Simulation summary

| Compound | Space group | Method | Remark | Ratio of bulk to shear moduli (K/G) | vl [km/s] | Transverse sound velocity [km/s] | Debye velocity [km/s] | Debye temperature (ΘD) [K] | Glass limit of κ_lat [W/mK] | expt. |
|---|---|---|---|---|---|---|---|---|---|---|
| orthorhombic Ir3SrSi2 | Imma | DFT (r2SCAN) | metallic, and in good metals electrons carry most of the heat | 1.87 | 5.16 | 2.88 | 3.21 | 374 | 0.93 | - |
| tetragonal Al2AuPtSr | P4/nmm | DFT (r2SCAN) | metallic, and in good metals electrons carry most of the heat | 4.00 | 3.82 | 1.65 | 1.87 | 203 | 0.53 | - |
| tetragonal Rh2RuNi | P4/mmm | DFT (r2SCAN) | metallic, and in good metals electrons carry most of the heat | 1.72 | 6.38 | 3.65 | 4.06 | 514 | 1.4 | - |
| tetragonal IrLaBa2O6 | P42/m | DFT (r2SCAN) | - | 3.34 | 5.00 | 2.31 | 2.61 | 309 | 0.85 | - |
| trigonal RuNiBa3SbO9 | P-3m1 | r2SCAN+U | - | 2.06 | 5.46 | 2.97 | 3.31 | 409 | 1.1 | - |
| NiPt6Al | Fmmm | DFT (r2SCAN) | metallic, and in good metals electrons carry most of the heat | 4.10 | 4.25 | 1.82 | 2.06 | 251 | 0.74 | - |
| tetragonal Mn2Nd2BaO7 | I4/mmm | r2SCAN+U | metallic, and in good metals electrons carry most of the heat | 2.02 | 6.19 | 3.38 | 3.77 | 477 | 1.3 | - |
| tetragonal FeScC2 | P4/nmm | DFT (r2SCAN) | metallic, and in good metals electrons carry most of the heat | 1.80 | 7.82 | 4.42 | 4.91 | 671 | 1.9 | - |
| orthorhombic ScPd3O6 | Cmmm | DFT (r2SCAN) | metallic, and in good metals electrons carry most of the heat | 3.25 | 6.58 | 3.07 | 3.46 | 457 | 1.4 | - |
| tetragonal CoNa3O2 | P42/mnm | DFT (r2SCAN) | - | 3.06 | 4.86 | 2.32 | 2.61 | 304 | 0.81 | - |
| Y4PdAg | F-43m | DFT (r2SCAN) | metallic, and in good metals electrons carry most of the heat | 2.36 | 3.95 | 2.06 | 2.30 | 231 | 0.51 | - |
| monoclinic Ti2VO6H | P21/c | r2SCAN+U | - | 2.10 | 8.18 | 4.41 | 4.92 | 686 | 2.1 | - |
| MnCr4Te8 | R-3m | r2SCAN+rVV10 | metallic, and in good metals electrons carry most of the heat | 2.02 | 3.33 | 1.82 | 2.03 | 204 | 0.44 | - |
| Ca4Hf4O11 | Pm | DFT (r2SCAN) | - | 1.63 | 6.25 | 3.63 | 4.03 | 505 | 1.3 | - |
| tetragonal Ga5IrTi | P4/mmm | DFT (r2SCAN) | metallic, and in good metals electrons carry most of the heat | 2.97 | 4.54 | 2.19 | 2.46 | 290 | 0.78 | - |
| orthorhombic lithium orthoplumbate (Li4PbO4) | Cmcm | DFT (r2SCAN) | - | 1.79 | 5.02 | 2.84 | 3.16 | 425 | 1.2 | - |
| trigonal Ag2Ca3Ge | P-3m1 | DFT (r2SCAN) | metallic, and in good metals electrons carry most of the heat | 1.66 | 4.19 | 2.42 | 2.69 | 276 | 0.60 | - |
| AgPdO(PO4) | P-1 | DFT (r2SCAN) | - | 2.70 | 5.18 | 2.58 | 2.90 | 378 | 1.1 | - |
| wolframite indium tantalate | P2/c | DFT (r2SCAN) | - | 2.50 | 5.95 | 3.04 | 3.41 | 442 | 1.3 | - |
| monoclinic chromium trichloride | - | r2SCAN+U+rVV10 | - | 1.71 | 3.80 | 2.18 | 2.42 | 256 | 0.57 | CrCl3 (phase not stated): Debye temperature 100 K (calorimetric) |
| La2MgCoSn | P4/mmm | DFT (r2SCAN) | metallic, and in good metals electrons carry most of the heat | 1.78 | 4.04 | 2.29 | 2.55 | 254 | 0.54 | - |
| V2CoRh | P4/mmm | DFT (r2SCAN) | metallic, and in good metals electrons carry most of the heat | 2.74 | 6.16 | 3.05 | 3.43 | 439 | 1.3 | - |
| orthorhombic Sn2InPd2RhY3 | Amm2 | DFT (r2SCAN) | metallic, and in good metals electrons carry most of the heat | 2.51 | 4.45 | 2.27 | 2.54 | 273 | 0.65 | - |
| monoclinic ZrSc4O | C2/c | DFT (r2SCAN) | metallic, and in good metals electrons carry most of the heat | 1.76 | 6.09 | 3.47 | 3.85 | 423 | 0.99 | - |
| tetragonal V2Y2Ge2C | I4/mmm | DFT (r2SCAN) | metallic, and in good metals electrons carry most of the heat | 1.34 | 6.05 | 3.70 | 4.08 | 467 | 1.1 | - |
| orthorhombic Mo3W2Ta3 | Immm | DFT (r2SCAN) | metallic, and in good metals electrons carry most of the heat | 2.30 | 5.21 | 2.73 | 3.06 | 358 | 0.92 | - |
| triclinic SnInSe3 | P-1 | r2SCAN+rVV10 | metallic, and in good metals electrons carry most of the heat | 1.86 | 2.91 | 1.63 | 1.81 | 179 | 0.38 | - |
| triclinic C3H9Li2NO7S | P-1 | r2SCAN+rVV10 | - | 2.30 | 4.76 | 2.50 | 2.79 | 405 | 1.3 | - |
| monoclinic Sc8P3S4 | C2/m | DFT (r2SCAN) | metallic, and in good metals electrons carry most of the heat | 1.47 | 7.39 | 4.42 | 4.89 | 546 | 1.3 | - |
| monoclinic Ti2CrTe6 | C2/m | r2SCAN+rVV10 | metallic, and in good metals electrons carry most of the heat | 1.81 | 3.04 | 1.71 | 1.91 | 189 | 0.40 | - |
| orthorhombic GaMn5 | Cmmm | DFT (r2SCAN) | metallic, and in good metals electrons carry most of the heat | 1.52 | 4.89 | 2.89 | 3.21 | 390 | 0.99 | - |
| rhombohedral Ga4Rh2Co | R-3m | DFT (r2SCAN) | metallic, and in good metals electrons carry most of the heat | 3.01 | 5.02 | 2.41 | 2.71 | 332 | 0.93 | - |